Calculated properties

- amorphous InGaZnO4, Zn atom (bonded to 5 O; to 4 O without the defect; 3.84 Å from the defect) at an O vacancy holding one H (charge +1; as H on metal; the missing O was bonded to 1 In, 1 Ga and 2 Zn; nearest metals Ga at 1.9 Å, In at 2.3 Å, Zn at 2.6 Å, Zn at 3.1 Å and In at 3.6 Å): LAK on r²SCAN geometries (remark: such values missed their lab check; a learned potential made the glass; includes a lasting rearrangement of the glass) quadrupole coupling C_Q of ⁶⁷Zn -22.0 MHz